{"compound": "3.0×10²¹ cm⁻³ N-doped SiC (polytype 4H, P63mc, Si-site dopant fraction 6.25%)", "system": "ordered array of neutral impurities on quasi-cubic (k) sites, 4 nearest-neighbor C, pure host's r2SCAN lattice, local symmetry C_1h, spin-orbit coupling neglected", "method": "r2SCAN meta-GGA", "remark": "not checked against measurements; another form is close in energy, and other methods may prefer it; the valence band edge is ill-defined", "computed mean energy of the majority-spin N p level in the gap (above the valence band edge) [eV]": 0.77, "computed bottom of the majority-spin N p level in the gap (above the valence band edge) [eV]": 0.47, "computed top of the majority-spin N p level in the gap (above the valence band edge) [eV]": 1.04, "filling of the majority-spin N p level in the gap [%]": 100, "share on N of the majority-spin N p level in the gap [%]": 32}
{"compound": "3C-SiC (space group F-43m) doped with 1.5×10²¹ cm⁻³ N occupying 3.12% of the Si sites", "system": "regular array of uncharged dopant atoms, r2SCAN-optimized cell of the undoped host, site point group 3m, spin-orbit effects omitted", "method": "TASK on r²SCAN geometries", "remark": "not checked against measurements; the valence band edge is ill-defined", "computed mean energy of the majority-spin N p level in the gap (above the valence band edge) [eV]": 1.09, "computed bottom of the majority-spin N p level in the gap (above the valence band edge) [eV]": 0.88, "computed top of the majority-spin N p level in the gap (above the valence band edge) [eV]": 1.23, "filling of the majority-spin N p level in the gap [%]": 100, "share on N of the majority-spin N p level in the gap [%]": 34}
{"compound": "1.3×10²¹ cm⁻³ N-doped SiC (polytype 4H, P63mc, Si-site dopant fraction 2.78%)", "system": "ordered array of neutral impurities on quasi-cubic (k) sites, 4 nearest-neighbor C, pure host's r2SCAN lattice, local symmetry C_1h, spin-orbit coupling neglected", "method": "LAK on r²SCAN geometries", "remark": "not checked against measurements; another form is close in energy, and other methods may prefer it; the valence band edge is ill-defined", "computed mean energy of the majority-spin N p level in the gap (above the valence band edge) [eV]": 1.05, "computed bottom of the majority-spin N p level in the gap (above the valence band edge) [eV]": 0.76, "computed top of the majority-spin N p level in the gap (above the valence band edge) [eV]": 1.20, "filling of the majority-spin N p level in the gap [%]": 100, "share on N of the majority-spin N p level in the gap [%]": 35}